Calculated properties

single-layer α-In2Se3-structured AlInTe3 with atomic planes Te/Al/Te/In/Te from the bottom up, optimized from a polar initial structure, lower metal tetrahedrally and upper metal octahedrally coordinated | r2SCAN+rVV10 (remark: not checked against measurements; another form is lower than the polar one) | thickness between its outer atomic planes: 7.06 Å | height of the middle anion above the metals' mean: 0.339 Å | out-of-plane 2D polarization (positive upward): -9.9 pC/m | electrostatic potential step (vacuum above minus below): -1.118 V